Computed values

Within r2SCAN+rVV10, the band of the O-H stretch of weakly hydrogen-bonded OH bonded to Ge (2 modes per cell) at the reacting site after the step O-H* + SiMe3(NMe2) → O-SiMe3* + HNMe2 on OH/H-terminated Ge(100)-(2×1) (one of each per dimer, all OH on the same side of the dimer row) (1.3 nm² cell) (remark: the product may have lower forms; rough for a hydrogen-bonded group) is found to have an anharmonicity-corrected wavenumber (Morse model) of 3472 1/cm.

Within r2SCAN+rVV10, the band of the O-H stretch of hydrogen-bonded OH bonded to Si (the lower in wavenumber of 2 such; one mode per cell) at the reacting site before the step O-H* + O-SiH3* → (O)2SiH2* + H2 (earlier: SiH3(NiPr2) binds at O-H and loses NiPr2 as HNiPr2) on SiO$_2$ (amorphous, surface OH: 4.1 nm⁻²) (1.5 nm² cell) (remark: such values missed their lab check in r2SCAN+rVV10; one small patch, and a learned potential made the glass; rough for a hydrogen-bonded group) is found to have an anharmonicity-corrected wavenumber (Morse model) of 3219 1/cm.

Within r2SCAN+rVV10, the band of the N-H stretch of weakly hydrogen-bonded NH bonded to two Si (one mode per cell) at the reacting site after the step N-H* + SiH3(NiPr2) → N-SiH3* + HNiPr2 on β-phase Si$_3$N$_4$ (0001) surface with areal densities of 6.0 NH$_2$/nm² and 6.0 NH/nm² (1.5 nm² cell) (remark: such values missed their lab check in r2SCAN+rVV10; the product may have lower forms; rough for a hydrogen-bonded group) is found to have an anharmonicity-corrected wavenumber (Morse model) of 3302 1/cm.

The band of the O-H stretch of weakly hydrogen-bonded OH bonded to Hf (the lower in wavenumber of 2 such; one mode per cell) at the reacting site after the step O-H* + HfI4 → O-HfI3* + HI on OH-covered monoclinic HfO$_2$($\bar{1}$11) (2.3 terminal OH nm⁻², 2.3 bridging OH nm⁻²) (1.3 nm² cell) was studied in r2SCAN+rVV10 (remark: such values missed their lab check in r2SCAN+rVV10; the product may have lower forms; rough for a hydrogen-bonded group), where its anharmonicity-corrected wavenumber (Morse model) equals 3481 1/cm.

Within r2SCAN+rVV10, the band of the O-H stretch of hydrogen-bonded OH bonded to Si (3 modes per cell) at the reacting site before the step O-H* + SiMe3(NMe2) → O-SiMe3* + HNMe2 on OH-functionalized 4H-SiC(0001) with one group per top-layer Si atom (1.0 nm² cell) (remark: an idealized termination; rough for a hydrogen-bonded group) is found to have an anharmonicity-corrected wavenumber (Morse model) of 3448 1/cm.

The band of the N-H stretch of weakly hydrogen-bonded NH bonded to three Al (one mode per cell) at the reacting site before the step N-H* + Hf(NEtMe)4 → N-Hf(NEtMe)3* + HNEtMe on AlN(10-10), with one NH2 on each top Al and one H on each top N (0.9 nm² cell) was studied in r2SCAN+rVV10 (remark: rough for a hydrogen-bonded group), where its anharmonicity-corrected wavenumber (Morse model) equals 3117 1/cm.

The band of the O-H stretch of weakly hydrogen-bonded OH bonded to three Mg (one mode per cell) at the reacting site after the step O-H* + MoO2Cl2 → O-MoO2Cl* + HCl on hydroxylated MgO(111), with 13.1 bridging OH per nm² (0.9 nm² cell) was studied in r2SCAN+rVV10 (remark: such values missed their lab check in r2SCAN+rVV10; the product may have lower forms; rough for a hydrogen-bonded group), where its anharmonicity-corrected wavenumber (Morse model) equals 3586 1/cm.

The band of the O-H stretch of hydrogen-bonded OH bonded to two Al (the higher in wavenumber of 2 such; one mode per cell) at the reacting site after the step O-H* + MoCl5 → O-MoCl4* + HCl on hydroxylated α-Al$_2$O$_3$(0001) surface with 15.3 bridging OH groups per nm² (1.4 nm² cell) was studied in r2SCAN+rVV10 (remark: such values missed their lab check in r2SCAN+rVV10; the product may have lower forms; rough for a hydrogen-bonded group), where its anharmonicity-corrected wavenumber (Morse model) equals 3428 1/cm.

The band of the N-H stretch of hydrogen-bonded NH bonded to two Si (mixed with the O-H stretch of hydrogen-bonded OH bonded to Si; the higher in wavenumber of 2 such; one mode per cell) on a-Si$_2$N$_2$O with NH$_2$, OH and NH surface densities of 1.7, 3.4 and 3.4 nm⁻² (1.2 nm² cell) was studied in r2SCAN+rVV10 (remark: such values missed their lab check in r2SCAN+rVV10; one small patch, and a learned potential made the glass; rough for a hydrogen-bonded group), where its anharmonicity-corrected wavenumber (Morse model) equals 3403 1/cm.

The band of the O-H stretch of weakly hydrogen-bonded OH bonded to two Zr (one mode per cell) at the reacting site after the step O-H* + HfCl4 → O-HfCl3* + HCl on hydroxylated monoclinic ZrO$_2$($\bar{1}$11) (bridging OH density 4.5 nm⁻²) (1.3 nm² cell) was studied in r2SCAN+rVV10 (remark: such values missed their lab check in r2SCAN+rVV10; the product may have lower forms; rough for a hydrogen-bonded group), where its anharmonicity-corrected wavenumber (Morse model) equals 3462 1/cm.

The band of the antisymmetric N-H stretch of weakly hydrogen-bonded NH2 bonded to Ga (the higher in wavenumber of 2 such; 3 modes per cell) on GaN(0001), with NH2 on three in four of the top Ga atoms and NH3 on the rest (1.0 nm² cell) was studied in r2SCAN+rVV10 (remark: the slab has an unscreened polarization field; rough for a hydrogen-bonded group), where its anharmonicity-corrected wavenumber (Morse model) equals 3391 1/cm.